Formula  Space group  Case  Method  Remark  Result
interstitial Hf atom in amorphous hydrogenated silicon nitride, a-SiN:H, containing 20 at.% H  -  charge +2, Fermi level at the gap centre, ⟨lowest-energy site⟩ averaged over the simulation cells  r2SCAN  not checked against measurements; the glass is a bond-switching model  solution energy (against bulk Hf) 0.68 eV; solution energy (against a free Hf atom) -5.68 eV
a-InGaZnO$_{4}$ (cooling rate 3 K/ps)  -  O atom (bonded to 1 In, 1 Ga and 2 Zn; 3.03 Å from the defect) at an O vacancy with one H 2.2 Å away (charge -1; as H on metal; the missing O was bonded to 2 Ga and 1 Zn; the metals nearest to the vacant site are Ga at 1.6 Å, Ga at 1.6 Å, Zn at 2.1 Å, Ga at 3.2 Å and Zn at 3.4 Å)  r2SCAN  not checked against measurements; a learned potential made the glass; metals trap two of the electrons, and in HSE06 such forms are almost never as stable as charge +1; without the cell's charged background, about 0.2 eV higher per unit of positive charge; with the core hole its sign may differ  initial-state O 1s binding-energy shift (relative to its element's mean in the defect-free film) 0.29 eV; initial-state O 1s binding-energy shift (relative to the same atom without the defect) 0.09 eV
hydroxyl-covered monoclinic ZrO$_{2}$($\bar{1}$11) with a bridging OH density of 4.5 × 10¹⁴ cm⁻²  -  surface Zr atom (bonded to 6 O, and to N of the adsorbate; 1.3 Å below the adsorbate-free surface's top heavy atom) beside the adsorbed product of the step O-H* + O-Zr(C5H5)(NMe2)2* → (O)2Zr(C5H5)(NMe2)* + HNMe2 (earlier: ZrCp(NMe2)3 binds at O-H and loses NMe2 as HNMe2), coverage 0.75 × 10¹⁴ cm⁻²  HSE06 ΔSCF on r²SCAN+rVV10 geometries  its lab check passed, but had no case like this; its calibration, in a metal, may not carry over; the product may have lower forms; less sure for a transition metal in a compound  core-level Zr 3d5/2 binding energy (from the vacuum level of the adsorbate-free surface, calibrated to one measured line) 186.10 eV
Ti$_{2}$AlN (titanium aluminum nitride)  P6$_{3}$/mmc  Li at the Al position (Li$_\text{Al}$)  r2SCAN  not checked against measurements  solution energy (against bulk Li and bulk Al) 1.65 eV
decomposition of CH$_{3}$CH$_{2}$OH* to CH$_{3}$CH$_{2}$O* + H* over Rh(111) in the presence of coadsorbed cyclopentadienyl (Cp) at 1.9 nm⁻²  -  surface cell area 1.57 nm²  harmonic transition-state theory on optB88-vdW//rev-vdW-DF2  the same calculation in rev-vdW-DF2 missed its lab check on clean surfaces' barriers  log10 of the forward rate constant in s⁻¹ (200 °C) 7.4; log10 of the forward rate constant in s⁻¹ (300 °C) 8.3; log10 of the forward rate constant in s⁻¹ (400 °C) 8.9; log10 of the backward rate constant in s⁻¹ (300 °C, per site at unit coverages) 6.5
reaction NiCp(NO)* → Ni(NO)* + (Cp)* on Ni(111)  -  -  optB88-vdW//rev-vdW-DF2  the same calculation in rev-vdW-DF2 missed its lab check; only an estimate, as no saddle converged  activation barrier from the adsorbed reactant 0.73 eV; energy of the transition state relative to the gas-phase reactant -1.50 eV
Ge at the bcc Mo Σ3(110) twist grain boundary  -  most compressed Mo substitutional site, solute coverage 1/0.84 nm⁻²  r2SCAN  this method missed its lab check  segregation energy from a substitutional site in bulk Mo (negative if bound) 0.08 eV
wurtzite Al$_{0.67}$Sc$_{0.33}$N doped with 16.7% Y on the cation sites  -  ε = -2% (biaxial), (0001) film, Al$_{24}$Sc$_{16}$Y$_{8}$N$_{48}$ SQS supercell, collective wurtzite-to-wurtzite inversion via the layered-hexagonal geometry  PBEsol  -  spontaneous polarization (half the charge switched along c) 101.9 μC/cm²
rutile TiO2 with 1 Bi for Ti and 1 F for O in 16 formula units  -  lowest arrangement found, stress-free, space group P1  PBEsol  not checked against measurements; the rutile cell can't hold a distortion that may lower it  lowest zone-center optical phonon (48-atom cell, no LO-TO splitting) 36 cm-1; highest zone-center optical phonon (48-atom cell, no LO-TO splitting) 804 cm-1
amorphous-phase MgSiO$_{3}$  -  reaction Si-O + H2 → Si-H + H-O of one molecule with one Si-O bond, at one 1.62 Å bond picked for a low product, with the attacked Si bonded to 4 O, and the leaving O to 1 Si and 2 Mg at angles of 91° and 170° to the bond, at the transition state  r²SCAN+rVV10  a learned potential made the glass; other bonds change too  Bader charge of the attacked Si 3.16 e; Bader charge of the leaving O -1.50 e; Bader charge of the molecule's attacking H -0.58 e; Bader charge of the transferred H 0.46 e
SiC  P63mc  O on C's site at the Si core of the basal 90° Shockley partial, 4H polytype, Burgers vector 1/3⟨1-100⟩, line along ⟨11-20⟩, glide plane (0001), core structure: glide set, with the single-period reconstruction, one defect per 12.3 Å of line  r2SCAN  -  distance from O to its nearest atom (in the bulk, charge +2) 2.00 Å; Löwdin charge of O (in the bulk, charge +2) -0.68 e
Si  Fd$\bar{3}$m  tellurium on the silicon site at the undissociated 60° dislocation, Burgers vector 1/2⟨110⟩, line along ⟨110⟩, glide plane (111), core structure: glide set, with a 5/7 ring and its core atoms paired along the line, one defect per 15.4 Å of line  r2SCAN  -  distance from Te to its nearest atom (at the core, charge +1) 2.62 Å; Löwdin charge of Te (at the core, charge +1) 0.27 e; Hirshfeld moment of Te (at the core, charge +1) 0.06 μB; distance of its best site from the core's centre (charge +1) 3.7 Å; excess Voronoi volume of its best site in the clean core (charge +1) 13.2 %